Simulation summary

crystal, space group, method, remark, energy of mixing from TeAsCl and TeBiCl in the P63mc structure [meV/atom]
Te2BiAsCl2, Cm, rev-vdW-DF2, doubtful: it includes the strain energy of another functional's geometry, 12.19